Computed values

Formula & Symmetry & Method & Remark & Highest phonon wavenumber at q = 0 (without LO–TO splitting) [cm⁻¹] \\
\hline
rock-salt HfN & Fm-3m & rSCAN & without LO-TO splitting & 505 \\